TiNb2C2 (R-3m) / r2SCAN / basal-plane resistivity due to electron-phonon scattering at 300 K: 18.69 μΩ-cm / phonon contribution to the c-axis resistivity at 300 K: 22.36 μΩ-cm / electron-phonon mass enhancement parameter λ: 0.224 / mean free path of electrons at 300 K: 13.03 nm
tetragonal magnesium beryllium tin arsenide MgBeSn2As4 (No. 82) / r2SCAN / bulk elastic modulus: 61 GPa